Computed values

When Nb2TiNi (P4mm) is calculated with r²SCAN, the density of states within about 0.2 eV of the Fermi level is 0.746 states/eV per atom, the Drude plasma energy (mean over directions) is 2.896 eV, the Drude plasma energy (in the basal plane) is 3.189 eV, the Drude plasma energy (along c) is 2.198 eV, the resistivity times mean free path, ρλ (mean over directions) is 18.67 10⁻¹⁶ Ω m² and the resistivity times mean free path, ρλ (in the basal plane) is 15.74 10⁻¹⁶ Ω m².
When Sr2Ca2Pb2P2BiSb (Cm) is calculated with PBEsol (remark: doubtful: the gap is so narrow that the bands may be inverted), the mean electron effective mass is 0.42 electron masses.
When K6O2S (P-31m) (under 3 GPa) is calculated with HSE06, the change in volume is -12.88 %.
When HfZr2S6 (P-31m) is calculated with r2SCAN+D3(BJ), the density is 4.532 g/cm³, the mean distance to the nearest neighbour is 2.541 Å, the lattice constant a is 6.327 Å, the lattice constant c is 5.847 Å, the mean distance from Hf to its 6 nearest neighbours is 2.535 Å and the mean distance from Zr to its 6 nearest neighbours is 2.562 Å.